Computed values

Si: silicon with 3 P added and 4 Si removed, in charge state +1, structure 184d86 by PBEsol => energy from the start -0.08 eV